Formula	Symmetry	Case	Method	Result
B20 NiSi	P213	Rh substituting for Si, 1 in 16	HSE06	N(E) within ~0.4 eV of EF 0.227 states/eV per atom
HfSe3	-	neutral Hf-site vacancy (VHf) in a sheet, hafnium-rich, 32 atoms/cell	PBEsol	energy of formation 6.47 eV